Simulation summary

[HSE06] α-Si3N4 (P31c), interstitial B (remark: the guest may have taken a host atom's site): distance from the B atom to its nearest neighbour, N (charge +1) = 1.49 Å